{"formula": "ordered PbZr0.5Hf0.5O3", "sg": "P4mm", "xc": "PBE", "m_e* [m_e]": 0.33}